Calculated properties

compound	functional	remark	binding energy of the free neutral atom to the sheet (positive if bound) [eV]
adatom of vanadium on free-standing monolayer 2H-WS2	rev-vdW-DF2	not checked against measurements	2.22
In adatom defect on a suspended 1T-SnSe$_{2}$ monolayer	rev-vdW-DF2	depends on the cell's size; not checked against measurements	2.74
Co adatom defect on a suspended 1T-HfS$_{2}$ monolayer	rev-vdW-DF2	depends on the cell's size; not checked against measurements	3.99
I_ad on free-standing ML 2H-MoSe$_{2}$	r2SCAN+rVV10	not checked against measurements	0.68
an adatom of Au on free-standing monolayer BiOCl	r2SCAN+rVV10	depends on the cell's size; the same atoms are lower as another defect; not checked against measurements	0.83